1. Y3Sn7(100) surface [Cmmm], 8.7 Å film: hybrid DFT (HSE06) vacuum work function 3.91 eV
2. MnCoAl12 [Amm2]: hybrid DFT (HSE06) electronic DOS in a window of about ±0.4 eV centered on the Fermi energy 0.250 states/eV per atom
3. D019 Ti3In, Al at the In position (AlIn), 1 in 6: hybrid DFT (HSE06) (remark: doubtful: the average over energy may be far from the value at the Fermi level itself, and can even change the other way) electronic DOS in a window of about ±0.4 eV centered on the Fermi energy 0.649 states/eV per atom
4. Ti3Nb3Si4 [Amm2], neutral Ti vacancy (6-fold site), 30-atom cell: HSE12s electronic DOS in a window of about ±0.4 eV centered on the Fermi energy 0.384 states/eV per atom
5. La2NiS(001) surface [Cmcm], 8.2 Å film: DFT (PBEsol) vacuum work function 2.73 eV
6. MgCdSTe [R3m], Mn substituting for Cd (next to 1 S and 3 Te), 1 in 8: DFT (r2SCAN) a-axis length 4.323 angstrom, c 42.62 angstrom, mean dopant-site bond length (CN = 4) 2.617 angstrom, relative change in mean atomic volume -0.835 %
7. RhAg7 [Fm-3m], Zn at the Ag position (ZnAg) (next to 12 Ag), 3.57% Zn: hybrid DFT (HSE06) electronic DOS in a window of about ±0.4 eV centered on the Fermi energy 0.290 states/eV per atom
8. Nb2MoRu9 [P4/mmm], neutral Mo-site vacancy (VMo), 48-atom cell: DFT (PBEsol) electronic DOS in a window of about ±0.4 eV centered on the Fermi energy 1.106 states/eV per atom